Calculated properties

| compound | space group | case | method | remark | result |
|---|---|---|---|---|---|
| MnO6WZn2 | No. 146 | cadmium incorporated on the manganese sublattice, 1 in every 4 substituted | DD-PBE0 | not the ground state | calculated maximum gap around the Fermi energy 2.366 eV; calculated E_LUMO − E_HOMO 2.366 eV; total spin moment per cell 15 μ_B; largest local spin magnetic moment μ_spin 4.275 μ_B |
| IrO4Ta | No. 12 | - | HISS+SOC | - | calculated Eg 3.88 eV |
| GeLa3S2 | No. 164 | (11-20) facet, thickness t = 6.4 Å | r²SCAN | - | N(E) within ~0.2 eV of EF 0.702 states/eV per atom |
| Mo2V5 | No. 12 | - | HSE | - | N(E) within ~0.2 eV of EF 0.845 states/eV per atom |
| layered hexagonal MgMoN2 | - | bismuth incorporated on the magnesium sublattice, 1 in every 8 substituted | HSE | - | calculated maximum gap around the Fermi energy 0.936 eV; calculated E_LUMO − E_HOMO 0.000 eV |
| SSc2Se | No. 194 | phosphorus incorporated on the selenium sublattice, 1 in every 8 substituted | MS-B86bl | - | N(E) within ~0.4 eV of EF 0.370 states/eV per atom |
| MoO4Sr2 | No. 69 | - | TM | - | average volume per atom 14.1 Å³ per atom |
| HfPd6Sc | No. 123 | nickel incorporated on the palladium sublattice (next to 4 Hf and 8 Pd), 1 in every 24 substituted | r²SCAN | - | ΔE_sub 0.72 eV |